{"formula": "SnSeTe", "sg": "P6₃mc", "case": "lattice fixed to that of TiSeTe", "xc": "r2SCAN", "calculated band gap [eV]": 0.00}
{"formula": "A15 Ti₃Pt", "xc": "SCAN", "calculated band gap [eV]": 0.00, "measured": "band gap = 0 eV (A15, a metal, no gap)"}
{"formula": "ZrSe2I2", "sg": "C2/m", "case": "+2% biaxial strain in the (001) plane, other dimensions held", "xc": "rVV10", "calculated band gap [eV]": 1.02}
{"formula": "Zn2SiGeSe6", "sg": "R3", "xc": "optB86b-vdW", "calculated band gap [eV]": 0.16}
{"formula": "VZn₇", "sg": "Fm3̄m", "xc": "PBEsol+DMFT", "calculated band gap [eV]": 0.00}
{"formula": "KAlSeTe", "sg": "I212121", "case": "on the lattice of AgAlSeTe", "xc": "DD-r2SCANH", "calculated band gap [eV]": 3.69}
{"formula": "SrPb₄Se₅", "sg": "Immm", "xc": "HSE06", "calculated band gap [eV]": 1.39}
{"formula": "In2Al2N3Sb", "sg": "C2", "xc": "HSE03", "calculated band gap [eV]": 0.00}
{"formula": "GaP", "sg": "P4₂/mnm", "xc": "PBEsol", "calculated band gap [eV]": 1.04, "measured": "GaP (F-43m): band gap = 2.2 eV"}
{"formula": "Ba₂ScO₃Cl", "sg": "P4/nmm", "xc": "DD-RSH-CAM", "calculated band gap [eV]": 6.41}
{"formula": "TiVNi", "sg": "I4mm", "xc": "HSE06", "calculated band gap [eV]": 0.00}
{"formula": "Ga₅Al₂P₃Sb₄", "sg": "R3m", "xc": "GAM", "calculated band gap [eV]": 0.00}
{"formula": "Mg₃PtAl₃Si₂", "sg": "P6̄2m", "xc": "LDA", "calculated band gap [eV]": 0.00}
{"formula": "inverse Heusler Mn₂RuSn", "sg": "F4̄3m", "case": "-1% isotropic strain within the (111) plane", "xc": "BEEF-vdW", "calculated band gap [eV]": 0.00}
{"formula": "PbO₂", "sg": "I4/m", "xc": "SOGGA", "calculated band gap [eV]": 0.45, "measured": "PbO2 (β, P42/mnm): optical gap = 1.7 eV"}
{"formula": "Li₆AsP", "sg": "P6̄m2", "xc": "HSE06", "calculated band gap [eV]": 1.19}